Within r2SCAN, Ti₆SnBi [Pm-3, #200] is found to have an elastic shear modulus of 57 GPa and a Young's modulus of 145 GPa. LaPdSb₂ [P4/nmm, #129] was studied in r2SCAN, where its elastic shear modulus equals 29 GPa and its Young's modulus equals 75 GPa. Within r2SCAN, MoMnB2 [Pmmn] is found to have an elastic shear modulus of 204 GPa and a Young's modulus of 489 GPa. MgNi₂ [Fd-3m, #227] was studied in r²SCAN+rVV10, where its elastic shear modulus equals 74 GPa and its Young's modulus equals 188 GPa. Within r2SCAN, Hf₅ZrN₄ [C2/m, #12] is found to have an elastic shear modulus of 108 GPa and a Young's modulus of 278 GPa. Within r2SCAN, V₄P₃ [Cmcm, #63] is found to have an elastic shear modulus of 110 GPa and a Young's modulus of 269 GPa. Ag₃Hf₂F₁₄ [P-1, #2] was studied in r2SCAN, where its elastic shear modulus equals 21 GPa and its Young's modulus equals 52 GPa. Within r2SCAN, CaAu10Zn2 [Fmmm] is found to have an elastic shear modulus of 18 GPa and a Young's modulus of 53 GPa.